Simulation summary

clean W(110) surface, reaction HfCp2Cl2 → C10H9Cl2Hf* + H* (by C-H scission; HfCp2Cl2 = dichlorobis(cyclopentadienyl)hafnium) at a full inhibitor layer of acetic acid (bound by AcOH → C2H3O2* + ½ H2; 7.4 per nm²), 1.48 nm² cell
functional: r²SCAN+rVV10
remark: not checked against measurements; from a constrained structure, not a true saddle; the inhibitors move aside, over an unknown barrier
transition-state energy referenced to the reactants at infinite separation: 5.73 eV
energy barrier with respect to the adsorbed state: 6.28 eV
ΔETS, inhibited minus uninhibited surface, each at its best site: 8.06 eV

a-SiO₂ (4.1 OH/nm²), reaction [C2H2N3]* + Mo(CO)6 → [C2H2N3]Mo(CO)5* + CO at a full inhibitor layer of 1,2,4-triazole (bound by triazole + OH* → C2H2N3* + H2O; 3.4 per nm²), less one molecule per cell,, 1.45 nm² cell
functional: HSE06-D3(BJ)//r²SCAN+rVV10
remark: not checked against measurements; from a constrained structure, not a true saddle; one patch of a glass that a learned potential made; the slab has a lower form
transition-state energy referenced to the reactants at infinite separation: 0.74 eV
energy barrier with respect to the adsorbed state: 1.47 eV

a-Ta₂O₅ (4.7 OH/nm²), reaction O-H* + MoO2Cl2 → O-MoO2Cl* + HCl at a full inhibitor layer of (dimethylamino)trimethylsilane (bound by SiMe3(NMe2) + H* → SiC3H9* + C2H7N; 3.9 per nm²), 1.27 nm² cell
functional: optB88-vdW//r²SCAN+rVV10
remark: not checked against measurements; from a constrained structure, not a true saddle; one patch of a glass that a learned potential made; the constraint may raise the top; the slab has a lower form; the true top may be higher
transition-state energy referenced to the reactants at infinite separation: 2.17 eV
energy barrier with respect to the adsorbed state: 2.70 eV
ΔETS, inhibited minus uninhibited surface, each at its best site: 3.43 eV

a-HfO₂ (6.7 OH/nm²), reaction O-H* + Hf(NMe2)4 → O-Hf(NMe2)3* + HNMe2 (Hf(NMe2)4 = tetrakis(dimethylamido)hafnium) at a full inhibitor layer of pivalic acid (bound by tBuCOOH + OH* → C5H9O2* + H2O; 3.3 per nm²), less one molecule per cell,, 1.19 nm² cell
functional: HSE06-D3(BJ)//r²SCAN+rVV10
remark: not checked against measurements; one patch of a glass that a learned potential made
transition-state energy referenced to the reactants at infinite separation: -0.13 eV
energy barrier with respect to the adsorbed state: 1.01 eV
ΔETS, inhibited minus uninhibited surface, each at its best site: 1.93 eV
energy change of reaction from isolated reactants to adsorbed products: -0.65 eV
E(separated products) − E(separated reactants): -0.91 eV

a-Si₃N₄ slab terminated by NH₂ (4.3 nm⁻²) and NH (4.3 nm⁻²), reaction [C2H2N3]* + Mo(CO)6 → [C2H2N3]Mo(CO)5* + CO at a full inhibitor layer of 1,2,4-triazole (bound by triazole + NH2* → C2H2N3* + NH3; 3.4 per nm²), less one molecule per cell,, 1.16 nm² cell
functional: HSE06-D3(BJ)//r²SCAN+rVV10
remark: not checked against measurements; its edge-sharing tetrahedra may be unusually reactive; one patch of a glass that a learned potential made; the slab has a lower form
transition-state energy referenced to the reactants at infinite separation: 0.61 eV
energy barrier with respect to the adsorbed state: 1.39 eV
energy change of reaction from isolated reactants to adsorbed products: -0.28 eV
E(separated products) − E(separated reactants): 0.01 eV

amorphous Al2O3 with 7.2 OH per nm², reaction Mo(cht)(CO)3 → Mo(cht)(CO)2* + CO (Mo(cht)(CO)3 = tricarbonyl(cycloheptatriene)molybdenum) at a full inhibitor layer of acetic acid (bound by AcOH + OH* → C2H3O2* + H2O; 5.4 per nm²), less one molecule per cell,, 1.11 nm² cell
functional: rev-vdW-DF2//r²SCAN+rVV10
remark: not checked against measurements; a spectator ligand has slipped on or left its metal; one patch of a glass that a learned potential made; the reference layer relaxed to a lower form; the slab has a lower form
transition-state energy referenced to the reactants at infinite separation: 2.14 eV
energy barrier with respect to the adsorbed state: 2.87 eV
ΔETS, inhibited minus uninhibited surface, each at its best site: 1.71 eV
energy change of reaction from isolated reactants to adsorbed products: 2.11 eV
E(separated products) − E(separated reactants): 1.95 eV

clean Ru(0001) surface, reaction HfCl4 → HfCl3* + Cl* at a full inhibitor layer of methanethiol (bound by MeSH → CH3S* + ½ H2; 6.3 per nm²), less one molecule per cell,, 1.57 nm² cell
functional: r²SCAN+rVV10
remark: not checked against measurements; an unconfirmed saddle; the inhibitors move aside, over an unknown barrier
transition-state energy referenced to the reactants at infinite separation: -1.62 eV
energy barrier with respect to the adsorbed state: 0.28 eV
ΔETS, inhibited minus uninhibited surface, each at its best site: 1.20 eV

organosilicate glass (SiCOH) with two methyl groups to three Si (modelled as Si27C18O45H54), reaction Si-CH3 + HF → Si-F + CH4 of one molecule with one Si-CH3 bond, mean over 3 typical bonds
functional: r²SCAN+rVV10
remark: barely checked against measurements; the glass is a bond-switching model; probably about 0.2 eV too low, to judge by coupled cluster on molecules
transition-state energy relative to the gas-phase molecule and pristine glass: 1.38 eV
energy barrier relative to the most stable pre-reaction complex at the bond: 1.85 eV

H-terminated Si(100)-(2×1), one H per surface dimer atom, reaction Si-H* + Ru(PhEt)(Et-chd) → Si-Ru(Et-chd)(PhEt·H)* (Ru(PhEt)(Et-chd) = (1-ethyl-1,4-cyclohexadiene)(ethylbenzene)ruthenium), 1.18 nm² cell
functional: ωB97M-V//r²SCAN+rVV10
remark: r2SCAN+rVV10 missed its lab check on barriers; a higher saddle may lie on the way; a lower path may exist; crowded by its periodic images
transition-state energy referenced to the reactants at infinite separation: 0.38 eV

bare TiN(100) slab, reaction HfCl4 → HfCl3* + Cl* at a full inhibitor layer of ethanol (bound by EtOH → C2H5O* + ½ H2; 6.7 per nm²), less one molecule per cell,, 1.78 nm² cell
functional: rev-vdW-DF2//r²SCAN+rVV10
remark: not checked against measurements; the top may be a constrained point on the way into the layer
transition-state energy referenced to the reactants at infinite separation: -0.19 eV
ΔETS, inhibited minus uninhibited surface, each at its best site: 1.48 eV

clean Mo(110) surface, reaction [C2H5O]* + Hf(NMe2)4 → NMe2* + [C2H5O]Hf(NMe2)3 (Hf(NMe2)4 = tetrakis(dimethylamido)hafnium) at a full inhibitor layer of ethanol (bound by EtOH → C2H5O* + ½ H2; 5.9 per nm²), 1.54 nm² cell
functional: optB88-vdW//r²SCAN+rVV10
remark: not checked against measurements; an unconfirmed saddle
transition-state energy referenced to the reactants at infinite separation: 1.72 eV
energy barrier with respect to the adsorbed state: 2.59 eV

clean Cu(111) surface, reaction Hf(NMe2)4 → C8H23HfN4* + H* (by C-H scission; Hf(NMe2)4 = tetrakis(dimethylamido)hafnium) at a full inhibitor layer of pivalic acid (bound by tBuCOOH → C5H9O2* + ½ H2; 3.4 per nm²), less one molecule per cell,, 1.48 nm² cell
functional: optB88-vdW//r²SCAN+rVV10
remark: not checked against measurements; the inhibitors move aside, over an unknown barrier
transition-state energy referenced to the reactants at infinite separation: -0.30 eV
energy barrier with respect to the adsorbed state: 1.02 eV

GeSe₂ (amorphous), reaction Se-Se + HF → Se-F + H-Se of one molecule with one Se-Se bond, at one 2.36 Å bond picked as typical, with the attacked Se bonded to 1 Se and 1 Ge, and the leaving Se to 1 Ge and 1 Se at an angle of 98° to the bond
functional: r²SCAN+rVV10
remark: barely checked against measurements; a learned potential made the glass; probably about 0.2 eV too low, to judge by coupled cluster on molecules; the attacked bond doesn't fully break; a higher saddle may lie on the way
transition-state energy relative to the gas-phase molecule and pristine glass: 1.91 eV
energy barrier relative to the most stable pre-reaction complex at the bond: 2.31 eV

MgSiO₃ (amorphous), reaction Mg-O + H2O → Mg-OH + H-O of one molecule with one Mg-O bond, mean over 2 typical bonds
functional: PBE0-D3(BJ) on r²SCAN+rVV10 geometries
remark: barely checked against measurements; a learned potential made the glass; probably about 0.2 eV too low, to judge by coupled cluster on molecules; the search is unsure in glasses with a metal; many such bonds gave no path; the molecule may have easier ways to react; at some sites the attacked bond doesn't fully break; at some sites the product is barely a minimum
transition-state energy relative to the gas-phase molecule and pristine glass: 0.77 eV

a-TiO₂ (4.1 OH/nm²), reaction O-H* + MoO2(acac)2 → O-MoO2(acac)* + Hacac (MoO2(acac)2 = bis(acetylacetonato)dioxomolybdenum), 1.46 nm² cell
functional: ωB97M-V//r²SCAN+rVV10
remark: r2SCAN+rVV10 missed its lab check on barriers; a lower path may exist; one patch of a glass that a learned potential made; the saddle may be that of another motion
transition-state energy referenced to the reactants at infinite separation: -0.83 eV